{"formula": "AsGa3Sb2", "sg": "I-4m2", "xc": "PET-MAD-S 1.6 (machine-learned potential)", "lowest optical phonon at the zone centre (negative if imaginary) [cm⁻¹]": 63.63}
{"formula": "Al2In", "sg": "P-3m1", "xc": "PBE", "lowest optical phonon at the zone centre (negative if imaginary) [cm⁻¹]": 36.08}
{"formula": "ordered Hg0.5Zn0.5S", "sg": "P3m1", "xc": "Stillinger-Weber (force field)", "lowest optical phonon at the zone centre (negative if imaginary) [cm⁻¹]": 74.56}
{"formula": "BaCl2F2Mg", "sg": "Cm", "xc": "PET-MAD-S 1.6 (machine-learned potential)", "lowest optical phonon at the zone centre (negative if imaginary) [cm⁻¹]": 53.15}
{"formula": "BiS3Sb", "case": "two-dimensional (2D) nanosheet", "xc": "PET-OMat-S (machine-learned potential)", "lowest optical phonon at the zone centre (negative if imaginary) [cm⁻¹]": 41.79}
{"formula": "In2AlP2As", "sg": "I-4m2", "xc": "LDA", "lowest optical phonon at the zone centre (negative if imaginary) [cm⁻¹]": 55.30}
{"formula": "AsGePd", "sg": "F-43m", "case": "on the lattice of NiGeAs", "xc": "PBE", "lowest optical phonon at the zone centre (negative if imaginary) [cm⁻¹]": 182.4}
{"formula": "BaHf2O6Pb", "sg": "P4/mmm", "xc": "PBE", "lowest optical phonon at the zone centre (negative if imaginary) [cm⁻¹]": -71.35}